Computed values

InAlN₂ [Cm, No. 8]
functional: PET-MAD-S 1.6+D3(BJ) (machine-learned potential)
volume: 12.7 Å³/atom

CuPt-ordered Ga2PAs [R3m], -0.75% biaxial strain in the (11-20) plane
functional: GGA-PBEsol
calculated smallest direct gap: 0.972 eV
experiment: GaP0.5As0.5 (alloy, F-43m): smallest direct gap = 2.04 eV (polycrystal, 1e+17 carriers per cm³, 300 K, electroreflectance)

Zn2GeSiN4 [Pc]
functional: PET-MAD-S 1.6 (machine-learned potential)
volume: 10.8 Å³/atom

AgGaSeTe, freestanding sheet, same cell size and shape as InGaSeTe
functional: GGA-PBEsol
mean distance to the nearest neighbour: 2.558 Å
height between the outermost atoms: 4.885 Å
mean distance from the Ag site to its 4 nearest neighbours: 2.620 Å